First-principles data

TaAl3 [I4/mmm], D022 structure, in compression along [100], other stresses relaxed; r²SCAN; Ta-Al bond length (most elongated or least shortened bond) under a compressive strain of 10%: 2.963 Å; Ta-Al bond length (most elongated or least shortened bond) under a compressive strain of 11%: 2.980 Å; Ta-Al bond length (most elongated or least shortened bond) under a compressive strain of 11.6%: 2.989 Å; Ta-Al bond length (most elongated or least shortened bond) under a compressive strain of 12%: 2.997 Å; Ta-Al bond length (most elongated or least shortened bond) under a compressive strain of 12.5%: 3.007 Å; Ta-Al bond length (most elongated or least shortened bond) under a compressive strain of 13%: 3.017 Å